[rev-vdW-DF2] CH3C(CH2)CH2 adsorbed on Ru(0001) (remark: this method missed its lab check): formation energy ΔEf with respect to gaseous CH4 and H2 = 1.96 eV
[optB88-vdW//rev-vdW-DF2] CCCHCH(O)O/W(110) (remark: the same calculation in rev-vdW-DF2 missed its lab check): ΔE_form with CH4, H2O and H2 gases as the energy reference = 2.09 eV
[DD-PBE0] F_O in low-density a-InGaZnO4 (5.53 g/cm³), O site, original bond lengths 1.98 Å (Zn) and 2.15, 2.40, 2.40 Å (In), Fermi energy at the CBM, relative to ½F2 and ½O2 (remark: a learned potential made the glass; not checked against measurements; one site in one model): formation energy in charge state +1 = -1.19 eV, formation energy in charge state -1 = -0.70 eV
[rev-vdW-DF2] CFO adsorbed on Rh(111) (remark: this method missed its lab check): energy of formation from H2O(g), CH4(g), HF(g) and H2(g) = 1.56 eV
[DFT-r2SCAN] interstitial O near the interface of SiO2 on Si(001) under 1.5% biaxial compression, 6.0 Å into the amorphous SiO2 from interface 1, bonded to 2 Si at charge 0, bonded to 2 Si at charge -2, Fermi level at the VBM of Si, against O2 molecules (remark: one site in one model; probably a metastable form; the defect moves or rebonds away from this site; not converged with the cell's size; its depth differs with its charge; not checked against measurements): defect formation energy in charge state -2 = -0.97 eV
[DFT-r2SCAN] an O vacancy near the interface of SiO2 on 4H-SiC(11-20), 1.7 Å into the amorphous SiO2 from interface 2, at a site bonded to 2 Si, Fermi level at the VBM of 4H-SiC, against O2 molecules (remark: one site in one model; not checked against measurements): defect formation energy in charge state 0 = 5.71 eV, defect formation energy in charge state -1 = 8.64 eV
[optB88-vdW//rev-vdW-DF2] atomic O on CO-precovered Ir(111) (5.8 CO/nm²), slab cell with a surface area of 1.03 nm² (remark: the same calculation in rev-vdW-DF2 missed its lab check on clean surfaces): formation energy ΔEf with respect to gaseous H2O and H2 = 0.45 eV, change in E_ads with respect to the pristine surface (positive = less strongly bound) = 0.05 eV
[optB88-vdW//rev-vdW-DF2] cyclo-[C(CH)CCCHCH] on Si-terminated NiSi2(111) (remark: the same calculation in rev-vdW-DF2 missed its lab check): formation energy ΔEf with respect to gaseous CH4 and H2 = 8.16 eV